Crystal, Space group, Theory, Calculated bandgap energy [eV]
TlIn₇Te₄Se₁₆, #82, DD-r²SCANH with spin-orbit coupling, 1.9
Cd4BeTe5, I-4, hybrid DFT (HSE06), 1.9
AgAlTeSe, #24, DD-r²SCANH with spin-orbit coupling, 2.3
LuGaN₂, #33, hybrid DFT (HSE06), 3.6
NiRu₁₁O₄₈, #1, hybrid DFT (HSE06), 2.8
Ba4InTaO8, Cmmm, hybrid DFT (HSE06), 4.9
PbCeV₂O₈, #119, r²SCAN+U, 0.8
Zr3NbC4, C2/m, DFT (r2SCAN), 0.0
Ge₇MoTe₁₆, #82, hybrid DFT (HSE06), 0.5
CeBr₂, #194, hybrid DFT (HSE06), 1.1
Sc3TaN4, Pm-3m, DFT (r2SCAN), 0.0
Sc₃CuAl₃Ge₂, #189, DFT (r2SCAN), 0.0